Task: estimate the WC result for Al₃Sb₂As [P3m1, trigonal].
Answer: hole effective mass (harmonic mean over directions) 0.178 m0

Q: What does GGA-PBE give for Na₂TaNbO₆ [R3, rhombohedral] (remark: doubtful)?
A: The hole effective mass (harmonic mean over directions) is 3.348 m0.

Q: What does GGA-PBE give for PbTi₂SnO₆ [P4/mmm, tetragonal] (at 4.5 GPa)?
A: The hole effective mass (harmonic mean over directions) is 0.399 m0.

Task: estimate the r²SCAN+rVV10 result for calcite-type zinc carbonate.
Answer: hole effective mass (harmonic mean over directions) 1.732 m0

Task: estimate the GGA-PBE result for InScAl₂N₄ [Pmm2, orthorhombic].
Answer: hole effective mass (harmonic mean over directions) 0.362 m0

Q: What does GGA-PBEsol give for Li₂NbBiO₆ [R3̄, rhombohedral] (+1.5% biaxial strain in the (0001) plane)?
A: The hole effective mass (harmonic mean over directions) is 2.253 m0.

Task: estimate the mBJ result for MgCdZn₂O₄ [Pm, monoclinic] (remark: doubtful).
Answer: hole effective mass (harmonic mean over directions) 1.401 m0

Task: estimate the r²SCAN+rVV10 result for orthorhombic silicon diselenide (+1.5% biaxial strain in the (001) plane, other dimensions held).
Answer: hole effective mass (harmonic mean over directions) 1.378 m0, strain-induced change in total energy 0.600 meV/atom and average in-plane stress (tensile positive) 0.340 GPa

Task: estimate the r²SCAN+D3(BJ)-ATM result for Al₂TaNbO₈ [Cm, monoclinic].
Answer: hole effective mass (harmonic mean over directions) 2.842 m0

Task: estimate the GGA-PBEsol result for PbAl₂HfO₆ [P4/mmm, tetragonal] (remark: doubtful).
Answer: hole effective mass (harmonic mean over directions) 0.458 m0

Q: What does GGA-PBE give for a freestanding sheet of MoSSe (-1.5% uniaxial strain in its plane, at right angles to a shortest lattice vector)?
A: The hole effective mass (harmonic mean over directions) is 0.682 m0, the strain-induced change in total energy is 2.569 meV/atom and the uniaxial membrane stress (negative in compression) is -1.775 N/m.

Q: What does LDA give for Mg₅HgS₃Te₃ [P3m1, trigonal]?
A: The hole effective mass (harmonic mean over directions) is 0.447 m0.